DFT results

rev-vdW-DF2 run on α-cristobalite SiO2(101) surface with 4.9 single silanol groups per nm², band of the C-C stretch of CH3 bonded to C (the lower in wavenumber of 2 such; one mode per cell) at the reacting site after the step O-H* + Ru(EtCp)(dmpd) → O-Ru(dmpd)* + EtCpH (dmpd = 2,4-dimethylpentadienyl), A_cell = 1.6 nm² (remark: not checked against measurements; the product may have lower forms) finished: surface-normal component of the infrared intensity per cell = 0.3 km/mol
r²SCAN+rVV10 run on bare h-La2O3(0001), band of the antisymmetric deformation of CH3 bonded to Si (6 modes per cell) at the reacting site after the step SiMe3(NMe2) → SiMe3* + NMe2*, A_cell = 1.2 nm² (remark: not checked against measurements; the product may have lower forms) finished: surface-normal component of the infrared intensity per cell = 12 km/mol